gas-phase reaction Ga(allyl)Cl2 → GaCl2 + allyl | PBE0-D3(BJ) | shortest Ga-C bond to the ligand that leaves, measured in the reactant before dissociation: 1.953 Å | maximum Ga-C distance to the leaving ligand in the reactant: 3.715 Å | overall Wiberg-Mayer bond order between the leaving ligand and the rest of the complex: 0.92 | relaxed stretching force constant of the bond being broken: 226 N/m | total Bader charge of the departing ligand in the reactant complex: -0.30 e | vertical electronic dissociation energy (unrelaxed fragments): 301 kJ/mol